[LAK on r²SCAN geometries] amorphous In-Ga-Zn-O (In:Ga:Zn = 3:2:1), O atom (bonded to 2 Ga and 1 Zn; 2.77 Å from the defect) at interstitial H (charge -1; as H on metal; nearest metals In at 1.7 Å, Zn at 2.8 Å, In at 3.1 Å, Ga at 3.2 Å and Ga at 3.2 Å) (remark: such values missed their lab check; a learned potential made the glass; usually not the lowest form at this charge): ¹⁷O C_Q = 3.97 MHz
[r²SCAN+rVV10] ZnEt2 adsorbed on Ir(111), with a quarter layer of O in fcc hollows (2×2), coverage 0.98 per nm², reacted: split into ZnC2H5 (on Ir) and C2H5 (on Ir), 1 Zn-C bond opened (remark: not checked against measurements): reactive adsorption energy from the gas (negative if exothermic) = -2.78 eV
[PBEsol on r²SCAN geometries] TiAl₃ [I4/mmm], vacancy-mediated migration of lanthanum, substitutional on the Al site, paired with V_Al (remark: not checked against measurements; activation energies built on it missed their lab check): E_m in the (001) plane = 1.94 eV, upper-bound activation energy for migration in three dimensions = 2.65 eV, highest saddle-point energy for solute jumps, relative to the most stable solute–vacancy pair = 1.99 eV
[LAK on r²SCAN geometries] Si₃Ge (P-4m2) containing 1.5×10²¹ Bi atoms/cm³ in place of 4.17% of the Si atoms, ordered alloy, periodic array of neutral dopants, site beside 2 Si and 2 Ge, at the undoped r2SCAN lattice, site symmetry mm2, no spin-orbit coupling (remark: the same calculation in HSE06 missed its lab check; another form is close in energy, and other methods may prefer it): optical mass for the same number of electrons added to the frozen bands of the undoped host = 0.473 mₑ, bare plasma energy for the same number of electrons in the rigid bands of the undoped host = 2.10 eV
[transition-state theory on optB88-vdW//r²SCAN+rVV10] Cu (111), bare, methoxo(methyl)bis(methylcyclopentadienyl)hafnium adsorbed on a full inhibitor layer of pyridine (bound by pyridine → C5H4N* + ½ H2; 4.7 per nm²), 1.48 nm² of surface per supercell (remark: not checked against measurements; with estimated vibrations): Arrhenius activation energy of molecular desorption at 250 °C = 0.77 eV, log10 k_des (k_des in s⁻¹) for desorption of the intact molecule at 150 °C = 9.5, log10 k_des (k_des in s⁻¹) for desorption of the intact molecule at 250 °C = 11.3, log10 k_des (k_des in s⁻¹) for desorption of the intact molecule at 350 °C = 12.5
[HSE06 on r²SCAN geometries (VASP)] GaAs [F-43m], tellurium on an arsenic site at a coherent twin boundary (CTB) on (111), rotation twin, charge state +1, relative to the same bulk site on the lower-energy side of the polar boundary (remark: not checked against measurements; uncertain by about 0.005 eV from the potential step across the fault): E_seg (hexagonal stacking, 1.2 Å from the fault midplane toward the cation face) = -0.030 eV, E_site (cubic stacking, 2.1 Å from the fault midplane toward the anion face) = -0.012 eV
[HSE06 (partly with r²SCAN force constants) + T-matrix and Boltzmann transport] bixbyite In2O3 [Ia-3], Er on In's site, C2-symmetric In site, neutral (remark: the same calculation in r2SCAN missed its lab check): n_defect for a 10% reduction in κ_L at 300 K = 3e+20 per cm³
[RPBE] β-NiAl, magnesium at the aluminum position (Mg_{Al}) (remark: not checked against measurements): trace of the relaxation volume tensor = 3.8 Å³, strain derivative of the formation energy under tensile biaxial strain in the (001) plane = -24 meV/%, dE_f/dε (uniaxial stress ∥ [100], tensile ε > 0) = -7 meV/%
[transition-state theory on r²SCAN+rVV10] amorphous Si₃N₄ with 4.3 NH₂ and 4.3 NH per 100 Å² of surface, reaction N-H* + SiMe3(NMe2) → N-SiMe3* + HNMe2 (SiMe3(NMe2) = (dimethylamino)trimethylsilane), 1.16 nm² surface unit cell, gas-phase pressure of 10 Pa (remark: not checked against measurements; its edge-sharing tetrahedra may be unusually reactive; one patch of a glass that a learned potential made; the slab has a lower form): Arrhenius activation energy for desorption of the gaseous product at 250 °C = 0.39 eV, log10 of the frequency factor for desorption of the gaseous product in s⁻¹ at 250 °C = 16.0, log10 of the desorption rate constant of the gaseous product in s⁻¹ at 250 °C = 12.3
[CCSD(T)//ωB97X-D3(BJ)] the gas-phase dissociative electron attachment e⁻ + Me2SO2 → CH3SO2CH2⁻ + H, parent molecule: dimethyl sulfone (remark: not checked against measurements): 0 K thermochemical threshold energy = 2.30 eV
[PBE0-D3(BJ)//ωB97X-D3(BJ)] gas-phase dissociative ionization e⁻ + AlCl2(NMe3) → AlCl2 + NMe3⁺ + 2 e⁻ (remark: not checked against measurements): 0 K thermochemical threshold energy = 8.97 eV
[RPBE//rev-vdW-DF2] surface reaction Mo(PF₃)₆_ads → Mo(PF₃)₅_ads + PF₃_ads on Mo₃Si(110), Si termination (remark: this method puts whole depositions too far uphill; a ligand is bound by another atom than usual): energy of reaction with all species adsorbed separately = 0.46 eV